| Compound | Theory | Energy from the start [eV] |
|---|---|---|
| Si: the Si(001) surface with 2 P, 1 Si and 1 H added, structure 83387a | DFT (r2SCAN) | -3.92 |